Calculated properties

Formula  System  Method  Remark  IR intensity per cell with the field normal to the surface [km/mol]
α-cristobalite SiO$_{2}$(101) with a surface NH$_{2}$ density of 4.9 nm⁻²  band of the antisymmetric Si-C stretch of CH3 bonded to Si (mixed with the symmetric Si-N stretch of NH bonded to two Si; the higher in wavenumber of 2 such; one mode per cell) at the reacting site after the step N-H* + SiMe3(NMe2) → N-SiMe3* + HNMe2, in-plane cell area of 1.6 nm²  r²SCAN+rVV10  not checked against measurements; one of several forms of this termination; the product may have lower forms  0.0